First-principles data

According to r2SCAN, a Ba₂CaRuO₆(110) slab (Fm3̄m) (8.8 Å film) (remark: not the ground state) has a near-Fermi-level density of states (DOS, window half-width ≈ 0.2 eV) of 0.177 states/eV per atom, a spin polarization near EF of 100 % and a highest spin magnetic moment among all atomic sites of 1.718 μB.
According to PBEsol, an AgRu(112̄0) slab (R3̄m) (6.8 Å film) has a near-Fermi-level density of states (DOS, window half-width ≈ 0.2 eV) of 1.212 states/eV per atom.
According to PBEsol, Y₃CuAl₅ (P6̄2m) has a near-Fermi-level density of states (DOS, window half-width ≈ 0.2 eV) of 0.418 states/eV per atom, a Voigt–Reuss–Hill shear modulus of 57.11 GPa, a VRH Young's modulus of 139.6 GPa, an elastic modulus C11 of 142.4 GPa, an elastic modulus C12 of 51.40 GPa and an elastic modulus C13 of 57.66 GPa.
At the N12 level, the (010) surface of Co3PdNi6 (P21/m) (7.0 Å film) shows a near-Fermi-level density of states (DOS, window half-width ≈ 0.2 eV) of 1.434 states/eV per atom, a spin polarization near EF of -76.36 % and a highest spin magnetic moment among all atomic sites of 1.800 μB.
According to optB86b-vdW, the (11-20) surface of LaZrPd2Sb2 (P-3m1) (9.1 Å film) has a near-Fermi-level density of states (DOS, window half-width ≈ 0.2 eV) of 0.741 states/eV per atom.
At the r2SCAN+SOC level, a Mo₂CSi(112̄0) slab (P6̄m2) (8.9 Å film) shows a near-Fermi-level density of states (DOS, window half-width ≈ 0.2 eV) of 0.489 states/eV per atom.
According to rev-vdW-DF2, the (100) surface of Ti2WCu4Al (P21/m) (11.6 Å film) has a near-Fermi-level density of states (DOS, window half-width ≈ 0.2 eV) of 0.927 states/eV per atom.
At the LDA level, a Pt₃Ni(110) slab (Pmmm) (8.8 Å film) shows a near-Fermi-level density of states (DOS, window half-width ≈ 0.2 eV) of 1.926 states/eV per atom, a spin polarization near EF of -29.45 % and a highest spin magnetic moment among all atomic sites of 0.772 μB.
At the MGGAC level, the (100) surface of Nb2W8Mo (C2/m) (15.6 Å film) shows a near-Fermi-level density of states (DOS, window half-width ≈ 0.2 eV) of 0.562 states/eV per atom.
According to PBEsol, a TiNbSb(100) slab (I4mm) (3.5 Å film) has a near-Fermi-level density of states (DOS, window half-width ≈ 0.2 eV) of 1.174 states/eV per atom.
At the HSE06 level, La3B2N4 (Immm) shows a near-Fermi-level density of states (DOS, window half-width ≈ 0.2 eV) of 0.096 states/eV per atom.
At the r2SCAN+rVV10 level, an Y₄Ge₂N(001) slab (I4/mmm) (22.6 Å film) shows a near-Fermi-level density of states (DOS, window half-width ≈ 0.2 eV) of 0.696 states/eV per atom.
According to r2SCAN, a Mg₄Pt₂GaSi(112̄0) slab (P6̄m2) (4.3 Å film) (remark: doubtful) has a near-Fermi-level density of states (DOS, window half-width ≈ 0.2 eV) of 0.658 states/eV per atom.
At the r2SCAN+D4 level, MgLa₂ (Cmcm) shows a near-Fermi-level density of states (DOS, window half-width ≈ 0.2 eV) of 1.153 states/eV per atom.
At the r2SCAN level, a Ba₅Mg(100) slab (C2/m) (13.6 Å film) shows a near-Fermi-level density of states (DOS, window half-width ≈ 0.2 eV) of 1.614 states/eV per atom.
At the PBEsol level, a V₇Fe₆(101̄1) slab (R3̄m) (8.0 Å film) (remark: doubtful) shows a near-Fermi-level density of states (DOS, window half-width ≈ 0.2 eV) of 1.424 states/eV per atom, a spin polarization near EF of -1.07 % and a highest spin magnetic moment among all atomic sites of 2.385 μB.
According to PBEsol, a ZnInF₆(112̄0) slab (R3̄) (7.9 Å film) has a near-Fermi-level density of states (DOS, window half-width ≈ 0.2 eV) of 1.059 states/eV per atom.
At the LDA level, the (101) surface of Y3ScAg2 (P4/mmm) (13.6 Å film) shows a near-Fermi-level density of states (DOS, window half-width ≈ 0.2 eV) of 1.280 states/eV per atom.
At the r2SCAN+SOC level, a TiTaPtAl₃(010) slab (Amm2) (11.6 Å film) shows a near-Fermi-level density of states (DOS, window half-width ≈ 0.2 eV) of 0.548 states/eV per atom.
According to r2SCAN, the (110) surface of Y3Pd2Al (P4/mmm) (9.8 Å film) has a near-Fermi-level density of states (DOS, window half-width ≈ 0.2 eV) of 0.561 states/eV per atom.
According to r2SCAN, a TaMo₃(110) slab (Fm3̄m) (13.4 Å film) (remark: doubtful) has a near-Fermi-level density of states (DOS, window half-width ≈ 0.2 eV) of 0.622 states/eV per atom.
According to r2SCAN, the (100) surface of Ru3CoAl4 (I4/mmm) (10.4 Å film) has a near-Fermi-level density of states (DOS, window half-width ≈ 0.2 eV) of 0.780 states/eV per atom.
According to PBEsol, a NbW₅Mo₄(101) slab (P4/mmm) (12.4 Å film) has a near-Fermi-level density of states (DOS, window half-width ≈ 0.2 eV) of 0.758 states/eV per atom.
According to r2SCAN+SOC, a BaMg₂AuAg(100) slab (I4mm) (8.9 Å film) has a near-Fermi-level density of states (DOS, window half-width ≈ 0.2 eV) of 0.561 states/eV per atom.